First-principles data

aqueous cleavage of the Sn-O bond of Sn(OH)3-OIn(OH)2(H2O) (a cluster model of an oxide of In, Ga, Zn or Sn, such as IGZO or ITO) by HCl, 3 extra explicit H2O, [preassociated etchant] = 1 M, via initial coordination of the entering group to the metal by PBE0-D3(BJ)/SMD//B3LYP-D4 (remark: this method missed its lab check; the metal has fewer neighbors than in many solids, so may react far more easily than its film; the metal may hold too few waters; ωB97M-V's barriers on metals are below measured ones; forms with a further bridge, which can be much lower, were left out) → Gibbs energy of activation at 25 °C taken as the largest increase from the reactants or any preceding minimum 56.6 kJ/mol, log10 k (Eyring, per bond, k in s⁻¹, 25 °C, 1 M preassociated etchant) 2.9
short-circuited Hf(0001)/wurtzite GaN(0001)/Hf(0001) capacitor, 8 cation planes thick, hcp Hf strained to fit the film, single domain, at the interface that the polarization points toward by r2SCAN+rVV10 (remark: not checked against measurements; an interface reacted; the film reconstructed here) → distance between the film's outermost cation plane and the first electrode plane 2.23 Å, buckling of the first electrode layer 0.00 Å, areal Bader charge density of the nearer half of the electrode 28.11 e/nm², Bader atomic charge averaged over the film's outermost N atoms -1.92 e, maximum protrusion of film nitrogen beyond the film's outermost cations 3.48 Å
pristine Mo(110), surface Mo atom (bonded to 10 Mo, and to 2 C of the adsorbate; level with the adsorbate-free surface's top heavy atom) beside the adsorbed product of the step Mo(CO)6 → Mo(CO)5* + CO*, coverage 0.89 × 10¹⁴ cm⁻² by r2SCAN ΔSCF on r2SCAN+rVV10 geometries (remark: its lab check passed, but had no case like this; the product may have lower forms) → Mo 3d5/2 core-level binding energy (CLBE, Fermi-level reference, aligned to one measured peak) 227.58 eV, Mo 3d5/2 chemical shift referenced to the substrate's own Mo 3d5/2 line -0.31 eV, initial-state Mo 3d5/2 chemical shift referenced to the substrate signal -0.27 eV, final-state component of the Mo 3d5/2 CLS (referenced to the substrate line) -0.04 eV
amorphous SiO2 film surface with an areal OH density of 4.1/nm², reaction O-H* + ZrCp(NMe2)3 → O-Zr(C5H5)(NMe2)2* + HNMe2 (with further changes of bonds; ZrCp(NMe2)3 = (cyclopentadienyl)tris(dimethylamido)zirconium), 1.45 nm² periodic slab model by r2SCAN+rVV10 (remark: not checked against measurements; one patch of a glass that a learned potential made; the gaseous product is hardly bound there; the slab has a lower form) → reaction energy from the separated reactants to the adsorbed products -2.05 eV
monoclinic HfO2 (P21/c), Si on Hf's site, charge +1, spin 1/2, about C1 symmetry, nucleus: O with 3 Hf at 2.04 to 2.14 Å, 2.71 Å from the atom with the most spin by PBEsol on HSE06 geometries → ¹⁷O hyperfine coupling (Axx + Ayy + Azz)/3 -4.61 MHz, oxygen-17 anisotropic hyperfine constant b, defined by A∥ = a + 2b -7.69 MHz, ¹⁷O quadrupolar coupling constant CQ 0.44 MHz, net unpaired spin inside the atomic Voronoi polyhedron 0.049 electrons
(3-aminopropyl)triethoxysilane adsorbed on amorphous Si2N2O with 1.7 NH2, 3.4 OH and 3.4 NH per nm², coverage 0.85 per nm², intact by r2SCAN+rVV10 (remark: not checked against measurements; one small patch, and a learned potential made the glass; the surface is metastable, as it has a lower form) → adsorption energy (negative if bound) -1.52 eV
Cl/Si(100)-(2×1) (1 Cl per dimer atom, then Cl → F at 6.8 nm⁻²), recoil ejection of SiF from the surface, SiF recoiling as a unit along the outward normal, bound to the surface by 3 Si–Si bonds, its Si initially 1.51 Å below the uppermost atom, 1.18 nm² supercell at 0 K by r2SCAN molecular dynamics (remark: not checked against measurements) → kinetic energy left in the outward centre-of-mass motion of SiF once free of the surface, estimated for a recoil of 8.553 eV 0.39 eV, kinetic energy left in the outward centre-of-mass motion of SiF once free of the surface, estimated for a recoil of 9.023 eV 0.68 eV
bare Ru(0001) surface, reaction [C6H15O3Si]* + HfCp(NMe2)3 → NMe2* + [C6H15O3Si]Hf(C5H5)(NMe2)2* (HfCp(NMe2)3 = (cyclopentadienyl)tris(dimethylamido)hafnium) at a full inhibitor layer of trimethoxy(propyl)silane (bound by Si(nPr)(OMe)3 → SiC6H15O3* + ½ H2; 1.9 per nm²), lateral cell area 1.57 nm², under 10 Pa of gas by transition-state theory on rev-vdW-DF2//r2SCAN+rVV10 (remark: not checked against measurements; an unconfirmed saddle; with estimated vibrations) → log10[k(250 °C)/s⁻¹] for the adsorbed precursor state reacting -15.5
*CCH2CH2C + *O → *CCH2CHC + *OH on Ir(111) by RPBE//rev-vdW-DF2 → transition-state energy relative to the separately adsorbed reactants 1.80 eV
AbC/AcB structure of antiparallel (AP) bilayer ZrSe2, biaxial strain ε = +2%, site order: bottom to top, uppercase = anion by rev-vdW-DF2 (remark: not checked against measurements; sensitive to the choice of valence shells) → distance from the top atomic plane of the lower layer to the bottom atomic plane of the upper layer 3.071 Å
F⁻-assisted Si–Ge bond oxidation by H2O2 in water for the Si(GeH3)(OH)2-GeH3 cluster model of SiGe, stepwise oxidation by 1 molar preassociated etchant with 3 added explicit waters by LC-ωPBE-D3(BJ)/SMD//B3LYP-D4 (remark: this method missed its lab check; the vibrations don't confirm a saddle) → ΔG(isolated reactants → transition state 2) for cleavage of the Si–Ge bond at 25 °C 46.2 kJ/mol
MgO (No. 225), O recoil, E_PKA = 74 eV, single run, coordination 6 Mg, 184-atom box, 0 K, recoil angle ≈3° to [211] and 33° to a PKA-to-neighbor bond vector, impact parameter b = 1.1 Å for Mg 1.8 Å ahead by DFT (r2SCAN) (remark: not checked against measurements) → excess energy of the relaxed damaged cell over the undamaged cell 10.05 eV